DFT (PBEsol) gives the (11-20) surface plane of ordered W0.5Mo0.5SiC2 [No. 156] (7.7 Å slab) an ionization energy of 4.85 eV.
DFT (r2SCAN) gives K4LiCuAsSb [No. 8] a bulk modulus of 19 GPa.
HSEsol predicts that La2Pd4InAl3 [C222] has a density of states within about 0.4 eV of the Fermi level of 0.548 states/eV per atom.
DFT (PBEsol) predicts that an iodine dopant on a selenium site in Ti5Se4 [No. 87] (1 in every 12 substituted) has a density of states within about 0.4 eV of the Fermi level of 0.717 states/eV per atom.
DFT (PBEsol) predicts that Sb substituting for Te in CuInSTe [Cc] (1 in 8) has a substitution energy of 0.92 eV.
HSE12s predicts that a neutral antimony self-interstitial in Sn4Sb3Te [No. 65] (supercell of 32 atoms) has a density of states within about 0.4 eV of the Fermi level of 0.386 states/eV per atom.
DFT (PBEsol) predicts that a neutral Se interstitial in SnGe7Se7Te [Pmm2] (32-atom cell, from the pure elements) has a formation energy of 2.14 eV.
DFT (PBEsol) predicts that the (110) surface plane of Si2CGe [No. 42] (8.1 Å slab) has a surface energy of 1.22 J/m².
hybrid DFT (HSE06) predicts that a neutral missing platinum atom in Mg5Pt4Zn4 [No. 2] (relative to the pure elements, supercell of 26 atoms) (remark: doubtful: it includes the strain energy of another functional's geometry) has a formation energy of 1.95 eV.
DFT (PBEsol) gives Ba2Pd6CuP [No. 166] a lowest optical phonon at the zone centre (negative if imaginary) of 26.97 cm⁻¹.
r2SCAN+SOC predicts that a germanium dopant on an aluminum site in Pt2PdAl [No. 69] (1 in every 8 substituted) has a density of states within about 0.4 eV of the Fermi level of 0.526 states/eV per atom.
DFT (r2SCAN) gives the (001) surface plane of aluminum oxide [No. 14] (10.1 Å slab) a surface energy of 1.44 J/m². As measured, Al2O3 (phase not stated) has a mean surface energy of 0.905 J/m² (polycrystal).
MS-B86bl gives a chlorine dopant on a tellurium site (site 2 of 4) in Hg2ZnSTe2 [No. 8] (1 in every 12 substituted) (remark: doubtful: it includes the strain energy of another functional's geometry) a substitution energy of -0.50 eV.
PET-OMat-S (machine-learned potential) gives Fe4CoAl [P4/mmm] a volume of 11.6 Å³ per atom.
hybrid DFT (HSE06) gives a neutral missing magnesium atom in MgVSiO5 [No. 9] (relative to the pure elements, supercell of 32 atoms) (remark: doubtful: it includes the strain energy of another functional's geometry) a formation energy of 6.28 eV.
PBEsol+U+D3(BJ) predicts that NaNpCO5 [No. 31] has a largest spin moment on one atom of 1.541 μB.